DFT results

| Crystal | Case | Theory | Remark | Emission bandwidth at 0 K for electron capture by a center of charge +3 [eV] |
|---|---|---|---|---|
| baddeleyite-type HfO2 | Mo_i, total magnetic moment 1 μB for q = +3 and 2 μB for q = +2, metastable configuration at q = +3 | hybrid DFT (HSE06) | such values missed their lab check | 0.52 |